Computed values

According to r²SCAN, Ti3Tc2Ag (space group P4/mmm) has a dip position in the reflection spectrum of 620 nm and a R at the reflectance dip of 52 %. At the r²SCAN level, hexagonal Pt2HfAl (space group P63/mmc, hexagonal) shows a shear modulus of 80.2 GPa, an E-modulus of 212 GPa, a Poisson's ratio ν of 0.32, a theoretical density of 14.6 g/cm3, a bulk modulus B of 200 GPa and a universal anisotropy index A^U of 0.11. According to HSE06, monoclinic La2Rh2Ge (space group C2/c, monoclinic) has a theoretical VBM–CBM gap of 0.00 eV. At the r²SCAN shifted to the HSE06 gap + spin-orbit coupling level, monoclinic Na3NpO4(OH)2·6H2O (space group C2/c, monoclinic) shows an absorption threshold for vertical transitions at α = 1 μm⁻¹ of 3.78 eV, a theoretical excess of the optical onset over the energy gap of 0.40 eV, an absorption threshold for vertical transitions at α = 10 μm⁻¹ of 4.71 eV, an optical absorption coefficient for vertical transitions at a wavelength of 589 nm of 0.00 per μm and an ideal solar cell efficiency η (thickness L = 0.5 μm, direct absorption) of 0.4 %. According to r²SCAN, NiIr2Te4 (space group Fd-3m) has an interband part of Im ε(ω) at a photon energy of 0.5 eV of 77, an interband part of Im ε(ω) at a photon energy of 0.75 eV of 61, an interband part of Im ε(ω) at a photon energy of 1 eV of 20, an interband part of Im ε(ω) at a photon energy of 1.25 eV of 9.6, an interband part of Im ε(ω) at a photon energy of 1.5 eV of 11 and an interband part of Im ε(ω) at a photon energy of 2 eV of 14. According to r²SCAN+U, monoclinic Li3Al2CrO6 (space group C2/m, monoclinic) has a max. atomic-sphere spin moment m_s of 2.42 μ_B. At the r²SCAN level, tetragonal Ru2FeGa (space group P4/mmm, tetragonal) shows a V_zz(Ru) of -3.23 ×10²¹ V/m², an EFG asymmetry (Ru) of 0.37, a magnitude of the Ru quadrupole coupling constant of 35.9 MHz, a highest Ru NQR frequency of 10.5 MHz, a V_zz(Fe) of -0.98 ×10²¹ V/m² and an EFG asymmetry (Fe) of 0.00. At the r²SCAN+rVV10 level, triclinic C10H18O4Sn2 (space group P-1, triclinic) shows a Sn 5s orbital occupancy per atom of 1.0, an occupied Sn 5s band centre relative to the VBM of -6.89 eV, a Sn 5p orbital occupancy per atom of 1.3, an occupied Sn 5p band centre relative to the VBM of -2.82 eV, a H 1s orbital occupancy per atom of 0.6 and an occupied H 1s band centre relative to the VBM of -4.64 eV.